Simulation summary

| compound | space group | method | mean electron effective mass [m_e] |
|---|---|---|---|
| AgAuCuTaTe4 | P222, no. 16 | GGA-PBEsol | 0.83 |
| Ag2MgHgF6 | R-3, no. 148 | r²SCAN | 0.48 |
| LuAlSi2O7 | C2, no. 5 | r²SCAN | 0.47 |
| cubic Rb2GeF6 | Fm-3m | LDA | 0.63 |
| Rb2AuI | R-3m, no. 166 | GAM | 0.37 |
| As2Sb2S3Se3 | R3m, no. 160 | TM | 0.26 |
| ordered Sc0.5In0.5N | P4mm, no. 99 | r²SCAN | 0.35 |
| Ca2PdH4 | I4/mmm, no. 139 | HSE | 0.24 |